Computed values

hydroxylated (101) face of α-cristobalite SiO$_{2}$ with 4.9 OH nm⁻² present as single silanols, band of the Si-O stretch of O bonded to Hf and Si (mixed with the O-C stretch of CH3 bonded to O; one mode per cell) at the reacting site after the step O-H* + Hf(OMe)4 → O-Hf(OMe)3* + MeOH, 1.6 nm² cell by rev-vdW-DF2 (remark: such values missed their lab check in r2SCAN+rVV10; the product may have lower forms) → ν̃_harm 1012 1/cm
3C-SiC (F-43m), B on Si's site next to interstitial H, 3C polytype, charge 0, C3v symmetry, local vibrational mode: the 2nd highest of 2, in a phonon gap by HSE06 at r2SCAN's lattice (remark: its lab check passed, but had no case like this) → ν$_{harm}$ 666 1/cm
β-phase Si$_{3}$N$_{4}$ (10-10) surface with areal densities of 4.5 NH$_{2}$/nm² and 4.5 NH/nm², band of the bend of NH bonded to two Si (2 modes per cell) at the reacting site before the step N-H* + Hf(NMe2)4 → N-Hf(NMe2)3* + HNMe2, 1.3 nm² cell by rev-vdW-DF2 (remark: such values missed their lab check in r2SCAN+rVV10) → intensity-weighted centroid of the harmonic frequencies 1139 1/cm
Si(100)-(2×1):H with one H bonded to each Si of every dimer, band of the antisymmetric Mo-N stretch of N bonded to C and Mo (mixed with the C-N stretch of N bonded to C and Mo; rock of CH3 bonded to C; one mode per cell) at the reacting site after the step Si-H* + Mo(NtBu)2(NMe2)2 → Si-Mo(NtBu)2(NMe2)* + HNMe2, 1.2 nm² cell by r2SCAN+rVV10 (remark: the product may have lower forms) → ν̃_harm 1134 1/cm
GaN, Cd$_\text{Ga}$–F$_\text{i}$ complex, charge -1, C1 but nearly Cs symmetry, local vibrational mode: the 8th highest of 8, in a phonon gap by r2SCAN (remark: its lab check passed, but had no case like this) → ν$_{harm}$ 376 1/cm
amorphous InGaZnO4 with 6.9 OH per nm², band of the symmetric Si-O stretch of O bonded to Ga and Si (mixed with the Ga-O stretch of O bonded to Ga and Si; one mode per cell) at the reacting site after the step O-H* + O-SiH2(NEt2)* → (O)2SiH2* + HNEt2 (earlier: SiH2(NEt2)2 binds at O-H and loses NEt2 as HNEt2), 1.2 nm² cell by r2SCAN+rVV10 (remark: such values missed their lab check in r2SCAN+rVV10; one small patch, and a learned potential made the glass; the product may have lower forms) → ν̃_harm 957 1/cm, ω$_{harm}$ (D in place of H) 954 1/cm
theta-Al$_{2}$O$_{3}$, N$_\text{O}$–V$_\text{Al}$ complex, charge +4, at a 3-fold site of O, Cs symmetry, local vibrational mode: the highest of 3 by HSE06 at r2SCAN's lattice (remark: its lab check passed, but had no case like this; the structure may be metastable in r2SCAN) → harmonic frequency calculated in the 100-atom host supercell with one k-point 1515 1/cm
bare Ru(0001), band of the C-C stretch of CH bonded to two C and Ru (mixed with the bend of CH bonded to two C and Ru; the 2nd highest in wavenumber of 5 such; 2 modes per cell) at the reacting site after the step RuCp2 → Ru(C5H5)* + C5H5*, 1.0 nm² cell by rev-vdW-DF2 (remark: such values missed their lab check in r2SCAN+rVV10; the product may have lower forms) → intensity-weighted centroid of the harmonic frequencies 1270 1/cm
rutile GeO$_{2}$ (P4$_{2}$/mnm), Si$_\text{Ge}$–H$_\text{i}$ complex, charge +1, Cs symmetry, local vibrational mode: the 4th highest of 4, mostly of atoms other than the defect's H and Si by r2SCAN (remark: its lab check passed, but had no case like this; may lie within the host's longitudinal optical band) → ν$_{harm}$ 885 1/cm, harmonic frequency with the defect's ²⁸Si replaced by ³⁰Si 883 1/cm
Mo(110) with no preadsorbed species, band of the C-H stretch of CH3 bonded to three Mo (the highest in wavenumber of 3 such; one mode per cell) at the reacting site after the step InMe3 → InMe2* + Me*, 1.1 nm² cell by PBEsol (remark: such values missed their lab check in r2SCAN+rVV10; the product may have lower forms) → ν̃_harm 2770 1/cm
saturated AlN(10-10) with one Al–NH$_{2}$ bond per topmost Al and one N–H bond per topmost N, band of the twist of NH2 bonded to Al and Hf (mixed with the wag of NH2 bonded to Al and Hf; one mode per cell) at the reacting site before the step N-H* + N-Hf(NH2)3* → (N)2Hf(NH2)2* + NH3 (earlier: HfCl4 binds at N-H and loses Cl as HCl, then NH3 replaces the grafted group's Cl with NH2, releasing HCl (three times)), 0.9 nm² cell by PBEsol (remark: another conformer than in r2SCAN+rVV10) → ν̃_harm 784 1/cm
o-HfO$_{2}$ (Pca2$_{1}$), C$_\text{O}$–Si$_\text{Hf}$ complex, charge +4, at a 4-fold site of O, C1 symmetry, local vibrational mode: the 4th highest of 5 by r2SCAN (remark: its lab check passed, but had no case like this) → ν$_{harm}$ 881 1/cm, harmonic vibrational wavenumber after ¹²C → ¹³C isotopic substitution of the defect's C 878 1/cm, harmonic frequency with the defect's ²⁸Si replaced by ³⁰Si 874 1/cm
Ir(111) with no preadsorbed species, band of the symmetric Ir-O stretch of O bonded to three Ir (one mode per cell) at the reacting site after the step MoO2Cl2 → MoOCl2* + O*, 1.0 nm² cell by PBEsol (remark: such values missed their lab check in r2SCAN+rVV10; the product may have lower forms) → ν̃_harm 532 1/cm